Computed values

Task: estimate the r²SCAN result for a neutral vacant oxygen site (VO) in TaCa6O8 (Fm-3m).
Answer: net magnetic moment of the vacancy supercell relative to the pristine supercell 1.67 μ_B

Q: What does r2SCAN+rVV10 give for a neutral S vacancy in PdGeS (Pca21)?
A: The net magnetic moment of the vacancy supercell relative to the pristine supercell is 0.00 μ_B.

Q: What does r²SCAN give for a neutral vacant manganese site (VMn) in Pt5Mn3 (Cmmm)?
A: The net magnetic moment of the vacancy supercell relative to the pristine supercell is 5.07 μ_B.

Q: What does r²SCAN give for a neutral vacant oxygen site (VO) in IrAl2O6 (P42/mnm)?
A: The net magnetic moment of the vacancy supercell relative to the pristine supercell is 0.11 μ_B.